DFT results

crystal & case & theory & remark & ⁶⁷Zn quadrupole coupling C_Q (eQV_zz/h) [MHz] \\
\hline
a-InGaZnO$_4$ model prepared by cooling at 270 K/ps & Zn atom (bonded to 5 O; 3.26 Å from the defect) at interstitial H (charge -1; as H on metal; nearest metals Zn at 1.7 Å, In at 1.8 Å, Ga at 2.5 Å, Zn at 3.3 Å and Zn at 3.3 Å) & LAK on r²SCAN geometries & such values missed their lab check; a learned potential made the glass; usually not the lowest form at this charge & 10.6 \\